Calculated properties

* ordered CsK0.5Rb0.5AgP (No. 6): r2SCAN meta-GGA mean distance from Ag to its 2 nearest neighbours 2.448 Å
* Li3AgGe2O6 (No. 4): HSE06 hybrid DFT mean distance from Ag to its 2 nearest neighbours 2.305 Å, mean distance from Li to its 2 nearest neighbours 2.011 Å
* lithium silver gallium oxide (LiAg2Ga3O6) (No. 12): DFT (PBEsol) mean distance from Ag to its 2 nearest neighbours 2.020 Å, mean distance from Li to its 2 nearest neighbours 1.946 Å